When C on O's site in alpha-Al2O3 (R-3c) (charge -2) is calculated with r²SCAN, the Bader partial charge q on one aluminum atom lying 2.6 Å from the defect center is 2.46 e, the Bader partial charge q on one oxygen atom lying 3.0 Å from the defect center is -1.65 e, the Bader partial charge q on one oxygen atom lying 3.3 Å from the defect center is -1.68 e, the Bader partial charge q on one oxygen atom lying 3.4 Å from the defect center is -1.65 e, the Bader partial charge q on one oxygen atom lying 3.5 Å from the defect center is -1.64 e and the Bader partial charge q on one aluminum atom lying 3.5 Å from the defect center is 2.48 e.